compound, symmetry, system, method, remark, PAW-sphere p spin population of the atom [electrons]
monoclinic hafnium(IV) oxide, P21/c, "zirconium-on-hafnium substitution adjacent to an aluminum-on-hafnium substitution, charge 0, spin 1/2, about C1 symmetry, nucleus: O with 3 Hf at 2.02 to 2.16 Å, 2.93 Å from the atom with the most spin", DFT-HSE06, "a lower, rearranged state exists", 0.021